At the DFT-r2SCAN level, a dilute Tc impurity in Ti5N2 (C2/c) shows an enthalpy of dissolution per Tc atom of 0.44 eV, a Tc dissolution enthalpy under solute-saturated conditions of 1.74 eV and a lattice volume change per dissolved technetium atom of -3.4 Å^3.